Computed values

## amorphous In-Ga-Zn oxide (In:Ga:Zn = 3:2:1), O atom (bonded to 2 In and 1 Ga; to 3 In and 1 Ga without the defect; 2.51 Å from the defect) at an O vacancy holding one H (charge -1; as H on metal; the missing O was bonded to 1 In, 1 Ga and 1 Zn; nearest metals In at 1.9 Å, Ga at 2.0 Å, Zn at 2.4 Å, In at 2.5 Å and Ga at 3.0 Å)
HSE06 on r²SCAN geometries results
remark: such values missed their lab check; a learned potential made the glass; it may ionize in a larger cell; metals trap two of the electrons, and in HSE06 such forms are almost never as stable as charge +1; includes a lasting rearrangement of the glass
quadrupole coupling C_Q of ¹⁷O: 2.87 MHz

## amorphous oxide of In and Ga in the atomic ratio 1:1, O atom (bonded to 2 In and 1 Ga; 3.09 Å from the defect) at an O vacancy (charge +2; the missing O was bonded to 3 In; nearest metals In at 2.7 Å, In at 2.7 Å, Ga at 2.8 Å, In at 2.9 Å and In at 3.2 Å)
DFT (r2SCAN) results
remark: such values missed their lab check; a learned potential made the glass
quadrupole coupling C_Q of ¹⁷O: 5.18 MHz
field-gradient asymmetry η: 0.62

## amorphous InGaZnO_x (In/Ga/Zn molar ratio 1/4/1), O atom (bonded to 1 In and 2 Ga; 2.71 Å from the defect) at interstitial H (charge -1; as H on metal; nearest metals In at 1.8 Å, In at 3.0 Å, Ga at 3.1 Å, Ga at 3.2 Å and Ga at 3.2 Å)
LAK on r²SCAN geometries results
remark: such values missed their lab check; a learned potential made the glass; usually not the lowest form at this charge; includes a lasting rearrangement of the glass
quadrupole coupling C_Q of ¹⁷O: 6.19 MHz

## Ga$_2$O$_3$ in the amorphous state, O atom (bonded to 3 Ga at 1.86 to 1.94 Å) (the lower in coupling of 2 such), no defects, quench #6
LAK on r²SCAN geometries results
remark: such values missed their lab check; a learned potential made the glass
quadrupole coupling C_Q of ¹⁷O: 5.16 MHz

## amorphous InGaZnO_x (In/Ga/Zn molar ratio 1/1/4), O atom (neighbours Ga at 1.87 Å (which has 4 O), Zn at 1.96 Å (4 O), In at 2.07 Å (4 O); 3.14 Å from the defect) at interstitial H (charge -1; as H on metal; nearest metals Zn at 1.9 Å, In at 1.9 Å, Zn at 2.2 Å, Zn at 2.5 Å and Zn at 3.2 Å)
LAK on r²SCAN geometries results
remark: such values missed their lab check; a learned potential made the glass; usually not the lowest form at this charge; includes a lasting rearrangement of the glass
quadrupole coupling C_Q of ¹⁷O: 4.57 MHz
field-gradient asymmetry η: 0.51

## amorphous InGaZnO_x (In/Ga/Zn molar ratio 5/1/6), O atom (bonded to 2 In and 1 Ga at 1.85 to 2.10 Å), no defects, quench #7
LAK on r²SCAN geometries results
remark: such values missed their lab check; a learned potential made the glass
quadrupole coupling C_Q of ¹⁷O: 5.33 MHz

## amorphous oxide of In and Ga in the atomic ratio 3:1, O atom (bonded to 2 In and 2 Ga; 3.40 Å from the defect) at interstitial H (charge -1; as a hydroxyl; nearest metals Ga at 2.7 Å, Ga at 2.7 Å, In at 2.8 Å, In at 2.8 Å and Ga at 3.2 Å)
LAK on r²SCAN geometries results
remark: such values missed their lab check; a learned potential made the glass; metals trap two of the electrons, and in HSE06 such forms are almost never as stable as charge +1; includes a lasting rearrangement of the glass
quadrupole coupling C_Q of ¹⁷O: -2.95 MHz

## amorphous oxide of Ga and Zn in the atomic ratio 1:1, O atom (bonded to 3 Ga; 3.16 Å from the defect) at an O vacancy (charge 0; the missing O was bonded to 1 Ga and 2 Zn; nearest metals Ga at 1.5 Å, Zn at 1.6 Å, Zn at 1.7 Å, Zn at 3.5 Å and Zn at 3.6 Å)
DFT (r2SCAN) results
remark: such values missed their lab check; a learned potential made the glass
quadrupole coupling C_Q of ¹⁷O: 5.88 MHz
field-gradient asymmetry η: 0.59

## amorphous In-Ga oxide (In:Ga = 2:1), O atom (bonded to 3 In and 1 Ga at 1.93 to 2.26 Å), defect-free, quenched sample 4
r²SCAN with semicore states results
remark: such values missed their lab check; a learned potential made the glass
quadrupole coupling C_Q of ¹⁷O: -2.30 MHz

## amorphous InGaZnO_x (In/Ga/Zn molar ratio 2/3/1), O atom (bonded to 1 In and 3 Ga; to 1 In and 2 Ga without the defect; 3.00 Å from the defect) at an O vacancy (charge 0; the missing O was bonded to 2 In and 2 Ga; nearest metals In at 1.9 Å, Ga at 1.9 Å, Ga at 2.4 Å, In at 2.4 Å and In at 3.6 Å)
LAK on r²SCAN geometries results
remark: such values missed their lab check; a learned potential made the glass
quadrupole coupling C_Q of ¹⁷O: 4.17 MHz

## amorphous InGaZnO_x (In/Ga/Zn molar ratio 5/1/3), O atom (bonded to 4 In at 2.09 to 2.29 Å) (the lower in coupling of 2 such), no defects, quench #6
LAK on r²SCAN geometries results
remark: such values missed their lab check; a learned potential made the glass
quadrupole coupling C_Q of ¹⁷O: 1.47 MHz

## amorphous oxide of Ga and Zn in the atomic ratio 2:1, O atom (bonded to 3 Ga; 3.51 Å from the defect) at an O vacancy (charge 0; the missing O was bonded to 3 Ga; nearest metals Ga at 1.4 Å, Ga at 2.2 Å, Ga at 2.8 Å, Zn at 3.3 Å and Ga at 3.3 Å)
LAK on r²SCAN geometries results
remark: such values missed their lab check; a learned potential made the glass
quadrupole coupling C_Q of ¹⁷O: 5.73 MHz

## a-InGaZnO$_4$ model prepared by cooling at 3 K/ps, O atom (bonded to 1 In, 1 Ga and 1 Zn; 2.58 Å from the defect) at interstitial H (charge -1; as H on metal; nearest metals Ga at 1.8 Å, In at 1.9 Å, Ga at 2.6 Å, In at 2.8 Å and Zn at 3.5 Å)
HSE06 on r²SCAN geometries results
remark: such values missed their lab check; a learned potential made the glass; usually not the lowest form at this charge; includes a lasting rearrangement of the glass
quadrupole coupling C_Q of ¹⁷O: 4.84 MHz

## amorphous oxide of In and Zn in the atomic ratio 1:2, O atom (bonded to 4 In; 3.22 Å from the defect) at an O vacancy holding two H (charge +2; as one H on metal and a hydroxyl; the missing O was bonded to 2 In and 2 Zn; nearest metals Zn at 1.9 Å, In at 2.4 Å, Zn at 2.7 Å, In at 2.7 Å and Zn at 3.1 Å)
LAK on r²SCAN geometries results
remark: such values missed their lab check; a learned potential made the glass
quadrupole coupling C_Q of ¹⁷O: 1.87 MHz

## amorphous oxide of In and Ga in the atomic ratio 1:5, O atom (bonded to 1 In and 2 Ga; 2.98 Å from the defect) at interstitial H (charge +1; as a hydroxyl; nearest metals Ga at 2.4 Å, Ga at 2.5 Å, Ga at 2.9 Å, In at 3.0 Å and Ga at 3.1 Å)
HSE06 on r²SCAN geometries results
remark: such values missed their lab check; a learned potential made the glass; includes a lasting rearrangement of the glass
quadrupole coupling C_Q of ¹⁷O: 4.90 MHz

## amorphous oxide of In and Zn in the atomic ratio 5:1, O atom (bonded to 2 In and 2 Zn; 3.73 Å from the defect) at an O vacancy holding one H (charge -1; as H on metal; the missing O was bonded to 4 In; nearest metals In at 2.0 Å, In at 2.2 Å, In at 2.3 Å, In at 2.4 Å and Zn at 3.3 Å)
HSE06 on r²SCAN geometries results
remark: such values missed their lab check; a learned potential made the glass; it may ionize in a larger cell; metals trap two of the electrons, and in HSE06 such forms are almost never as stable as charge +1
quadrupole coupling C_Q of ¹⁷O: -1.56 MHz

## amorphous In-Zn oxide (In:Zn = 1:3), O atom (bonded to 3 Zn at 1.88 to 1.96 Å), defect-free, quenched sample 5
r²SCAN with semicore states results
remark: such values missed their lab check; a learned potential made the glass
quadrupole coupling C_Q of ¹⁷O: 3.35 MHz

## amorphous oxide of Ga and Zn in the atomic ratio 1:2, O atom (bonded to 1 Ga and 2 Zn at 1.84 to 1.96 Å), no defects, quench #7
LAK on r²SCAN geometries results
remark: such values missed their lab check; a learned potential made the glass
quadrupole coupling C_Q of ¹⁷O: -5.00 MHz

## amorphous oxide of Ga and Zn in the atomic ratio 1:5, O atom (bonded to 1 Ga and 3 Zn; 3.78 Å from the defect) at an O vacancy holding one H (charge -1; as H on metal; the missing O was bonded to 1 Ga and 3 Zn; nearest metals Ga at 1.6 Å, Zn at 1.8 Å, Zn at 2.1 Å, Zn at 2.7 Å and Ga at 3.2 Å)
DFT (r2SCAN) results
remark: such values missed their lab check; a learned potential made the glass; metals trap two of the electrons, and in HSE06 such forms are almost never as stable as charge +1
quadrupole coupling C_Q of ¹⁷O: 1.25 MHz
field-gradient asymmetry η: 0.69

## amorphous InGaZnO_x (In/Ga/Zn molar ratio 1/3/6), O atom (bonded to 4 Zn; 3.44 Å from the defect) at an O vacancy (charge 0; the missing O was bonded to 1 Ga and 3 Zn; nearest metals Ga at 1.6 Å, Zn at 1.7 Å, Zn at 1.8 Å, Zn at 2.7 Å and Zn at 3.0 Å)
HSE06 on r²SCAN geometries results
remark: such values missed their lab check; a learned potential made the glass
quadrupole coupling C_Q of ¹⁷O: -1.37 MHz

## amorphous oxide of Ga and Zn in the atomic ratio 5:1, O atom (neighbours Ga at 1.82 Å (which has 4 O), Ga at 1.84 Å (3 O), Ga at 1.88 Å (5 O); 2.59 Å from the defect) at an O vacancy holding two H (charge 0; as two H on metals; the missing O was bonded to 3 Ga; nearest metals Ga at 1.7 Å, Ga at 1.9 Å, Ga at 2.3 Å, Ga at 3.3 Å and Ga at 3.4 Å)
DFT (r2SCAN) results
remark: such values missed their lab check; a learned potential made the glass
quadrupole coupling C_Q of ¹⁷O: 5.01 MHz
field-gradient asymmetry η: 0.82

## amorphous oxide of In and Zn in the atomic ratio 1:1, O atom (neighbours Zn at 1.93 Å (which has 4 O), In at 2.16 Å (6 O), In at 2.21 Å (5 O), In at 2.23 Å (5 O); 2.73 Å from the defect) at an O vacancy holding one H (charge +1; as H on metal; the missing O was bonded to 2 In and 2 Zn; nearest metals Zn at 1.9 Å, In at 2.1 Å, Zn at 2.6 Å, In at 3.0 Å and In at 3.6 Å)
DFT (r2SCAN) results
remark: such values missed their lab check; a learned potential made the glass
quadrupole coupling C_Q of ¹⁷O: -1.55 MHz
field-gradient asymmetry η: 0.67

## amorphous InGaZnO_x (In/Ga/Zn molar ratio 1/1/2), O atom (bonded to 2 Ga and 1 Zn; 2.54 Å from the defect) at interstitial H (charge -1; as H on metal; nearest metals Ga at 1.7 Å, In at 1.9 Å, Zn at 2.8 Å, Zn at 2.9 Å and Zn at 3.2 Å)
DFT (r2SCAN) results
remark: such values missed their lab check; a learned potential made the glass; usually not the lowest form at this charge
quadrupole coupling C_Q of ¹⁷O: 5.16 MHz
field-gradient asymmetry η: 0.66

## amorphous In-Ga-Zn oxide (In:Ga:Zn = 2:1:3), O atom (bonded to 4 In; to 3 In without the defect; 3.20 Å from the defect) at an O vacancy (charge 0; the missing O was bonded to 3 In and 1 Zn; nearest metals In at 1.7 Å, Zn at 1.9 Å, In at 2.5 Å, In at 2.6 Å and In at 3.2 Å)
HSE06 on r²SCAN geometries results
remark: such values missed their lab check; a learned potential made the glass; includes a lasting rearrangement of the glass
quadrupole coupling C_Q of ¹⁷O: -2.57 MHz

## amorphous oxide of In and Ga in the atomic ratio 1:2, O atom (neighbours Ga at 1.80 Å (which has 4 O), Ga at 1.86 Å (5 O), In at 2.33 Å (6 O); 2.6 Å from the defect) at an O vacancy (charge 0; the missing O was bonded to 3 Ga; nearest metals Ga at 1.6 Å, Ga at 2.0 Å, Ga at 2.1 Å, In at 3.3 Å and Ga at 3.4 Å)
DFT (r2SCAN) results
remark: such values missed their lab check; a learned potential made the glass; includes a lasting rearrangement of the glass
quadrupole coupling C_Q of ¹⁷O: -6.92 MHz
field-gradient asymmetry η: 0.59

## amorphous oxide of In and Zn in the atomic ratio 1:5, O atom (bonded to 1 In and 3 Zn; 3.58 Å from the defect) at interstitial H (charge +1; as a hydroxyl; nearest metals Zn at 2.2 Å, Zn at 2.3 Å, Zn at 2.4 Å, Zn at 2.5 Å and Zn at 2.6 Å)
DFT (r2SCAN) results
remark: such values missed their lab check; a learned potential made the glass
quadrupole coupling C_Q of ¹⁷O: -2.90 MHz
field-gradient asymmetry η: 0.37

## In$_2$O$_3$ in the amorphous state, O atom (bonded to 4 In; 2.97 Å from the defect) at interstitial H (charge -1; as a hydroxyl; nearest metals In at 2.3 Å, In at 2.7 Å, In at 2.7 Å, In at 2.8 Å and In at 3.1 Å)
HSE06 on r²SCAN geometries results
remark: such values missed their lab check; a learned potential made the glass; it may ionize in a larger cell; metals trap two of the electrons, and in HSE06 such forms are almost never as stable as charge +1; includes a lasting rearrangement of the glass
quadrupole coupling C_Q of ¹⁷O: -1.44 MHz

## amorphous InGaZnO_x (In/Ga/Zn molar ratio 3/1/2), O atom (bonded to 3 In and 1 Zn; 3.93 Å from the defect) at interstitial H (charge -1; as a hydroxyl; nearest metals Ga at 2.6 Å, In at 2.7 Å, In at 2.7 Å, Zn at 2.8 Å and Zn at 2.8 Å)
DFT (r2SCAN) results
remark: such values missed their lab check; a learned potential made the glass; metals trap two of the electrons, and in HSE06 such forms are almost never as stable as charge +1; includes a lasting rearrangement of the glass
quadrupole coupling C_Q of ¹⁷O: -1.56 MHz
field-gradient asymmetry η: 0.84

## amorphous oxide of In and Zn in the atomic ratio 2:1, O atom (bonded to 2 In and 2 Zn; 2.70 Å from the defect) at an O vacancy holding one H (charge +1; as H on metal; the missing O was bonded to 2 In and 2 Zn; nearest metals Zn at 2.2 Å, Zn at 2.3 Å, In at 2.3 Å, In at 2.6 Å and In at 3.0 Å)
HSE06 on r²SCAN geometries results
remark: such values missed their lab check; a learned potential made the glass
quadrupole coupling C_Q of ¹⁷O: -3.03 MHz

## amorphous In-Ga-Zn oxide (In:Ga:Zn = 2:1:1), O atom (bonded to 2 In and 1 Ga; 3.99 Å from the defect) at an O vacancy holding one H (charge -1; as H on metal; the missing O was bonded to 1 In, 1 Ga and 1 Zn; nearest metals Ga at 1.5 Å, In at 1.8 Å, Zn at 2.1 Å, In at 3.6 Å and In at 3.6 Å)
LAK on r²SCAN geometries results
remark: such values missed their lab check; a learned potential made the glass; it may ionize in a larger cell; metals trap two of the electrons, and in HSE06 such forms are almost never as stable as charge +1
quadrupole coupling C_Q of ¹⁷O: 4.84 MHz